Relaxed structures from a DFT study of In on W's site in free-standing monolayer 2H-WS2

They can include metastable forms and reference structures, such as a clean host or a free molecule. Learned potentials proposed many of the starting structures, and made any amorphous part.

A slab (InS72W35, charge -1), relaxed in rev-vdW-DF2:
108
Lattice="19.0394 0 0 -9.5197 16.4886 0 0 0 19" pbc="T T F"
S 3.17 1.83 7.942
S 6.353 1.835 7.924
S 9.52 1.833 7.924
S 12.688 1.835 7.924
S 15.872 1.829 7.943
S 0.001 2.026 7.89
S -1.602 4.648 7.917
S 1.603 4.647 7.917
S 4.766 4.584 7.924
S 7.935 4.581 7.925
S 11.105 4.581 7.925
S 14.275 4.584 7.924
S -3.176 7.345 7.921
S 3.177 7.345 7.921
S 6.348 7.328 7.924
S 9.52 7.327 7.925
S 12.692 7.328 7.924
S 0.001 7.357 7.919
S -4.747 10.065 7.921
S -1.582 10.079 7.92
S 1.582 10.079 7.92
S 4.747 10.065 7.921
S 7.933 10.07 7.924
S 11.107 10.07 7.924
S -6.296 12.777 7.917
S -3.148 12.81 7.919
S 0 12.819 7.92
S 3.149 12.81 7.919
S 6.296 12.777 7.917
S 9.52 12.831 7.943
S -7.764 15.477 7.89
S 7.765 15.475 7.889
S -4.694 15.553 7.917
S -1.57 15.567 7.921
S 1.571 15.567 7.921
S 4.694 15.553 7.917
W 9.52 -0.001 9.5
In 19.037 -0.001 9.5
W 7.937 2.749 9.5
W 11.104 2.749 9.5
W -1.607 2.844 9.5
W 1.609 2.844 9.5
W 4.768 2.752 9.5
W 14.274 2.752 9.5
W -3.185 5.525 9.5
W 0.001 5.542 9.5
W 3.185 5.526 9.5
W 6.349 5.499 9.5
W 9.52 5.496 9.5
W 12.692 5.499 9.5
W -4.759 8.245 9.5
W 4.76 8.245 9.5
W 7.933 8.242 9.5
W 11.108 8.242 9.5
W -1.586 8.258 9.5
W 1.587 8.258 9.5
W -6.327 10.968 9.5
W -3.161 10.986 9.5
W 0 10.992 9.5
W 3.162 10.985 9.5
W 6.327 10.967 9.5
W 9.52 10.985 9.5
W -7.86 13.675 9.5
W -4.72 13.718 9.5
W -1.574 13.734 9.5
W 1.575 13.734 9.5
W 4.72 13.718 9.5
W 7.861 13.674 9.5
W -6.252 16.46 9.5
W -3.142 16.484 9.5
W 3.142 16.484 9.5
W 6.253 16.459 9.5
S 3.17 1.83 11.058
S 6.353 1.835 11.076
S 9.52 1.833 11.076
S 12.688 1.835 11.077
S 15.872 1.829 11.058
S 0.001 2.026 11.11
S -1.602 4.648 11.083
S 1.603 4.647 11.083
S 4.766 4.584 11.076
S 7.935 4.581 11.075
S 11.105 4.581 11.075
S 14.275 4.584 11.077
S -3.176 7.345 11.08
S 3.177 7.345 11.08
S 6.348 7.328 11.076
S 9.52 7.327 11.075
S 12.692 7.328 11.076
S 0.001 7.357 11.081
S -4.747 10.065 11.08
S -1.582 10.079 11.08
S 1.582 10.079 11.08
S 4.747 10.065 11.08
S 7.933 10.07 11.077
S 11.107 10.07 11.076
S -6.296 12.778 11.083
S -3.148 12.81 11.081
S 0 12.819 11.08
S 3.149 12.81 11.081
S 6.296 12.777 11.083
S 9.52 12.831 11.058
S -7.765 15.477 11.11
S 7.765 15.475 11.111
S -4.694 15.553 11.083
S -1.57 15.567 11.08
S 1.571 15.567 11.08
S 4.694 15.553 11.083
